DFT results

According to r2SCAN+rVV10, the band of the Si-C stretch of CH3 bonded to Si (mixed with the wag of SiH2 bonded to C and Si; one mode per cell) at the reacting site after the step SiH3CH3(g) → SiH2CH3* + H* (at an adatom and the nearest rest atom (bare Si and bare Si)) on clean Si(111)-2×2 with adatoms (simulation cell of 1.5 nm²) (remark: the product may have lower forms) has a mean length of the stretching bonds of 1.871 Å, a Cartesian force constant between the bond's two atoms (along the bond) of 14.2 eV/Å² and a share of the named motion in the band of 61 %.
According to rev-vdW-DF2, the band of the Si-O stretch of O bonded to Hf and Si (mixed with the Hf-O stretch of O bonded to Hf and Si; one mode per cell) at the reacting site after the step O-H* + HfCl4 → O-HfCl3* + HCl on dehydrated a-SiO2 with 1.4 free OH groups per nm² and strained, exposed Si atoms (simulation cell of 1.5 nm²) (remark: one small patch, and a learned potential made the glass; the product may have lower forms) has a mean length of the stretching bonds of 1.639 Å.
According to rev-vdW-DF2, the band of the C-H stretch of CH3 bonded to N (the 2nd highest in wavenumber of 3 such; 3 modes per cell) at the reacting site after the step N-H* + SiMe2(NMe2)2 → N-SiMe(NMe2)2* + CH4 on β-Si3N4(0001) with 6.0 NH2 and 6.0 NH per nm² (1.5 nm² cell) (remark: the product may have lower forms) has a mean length of the stretching bonds of 1.109 Å.